Simulation summary

According to r2SCAN, a monoclinic ordered FeGe0.5Si0.5(100) slab (P21) (13.7-Å-thick slab) (remark: doubtful) has a work function φ of 4.50 eV.
As measured, undoped HfO2 (monoclinic, P21/c) has a band gap of 5.7 eV. At the PBE level, the point defect Ta_Hf in monoclinic hafnium oxide (doped with 12.5% tantalum) shows a calculated maximum gap around the Fermi energy of 3.408 eV and a calculated energy gap between occupied and unoccupied states of 0.086 eV.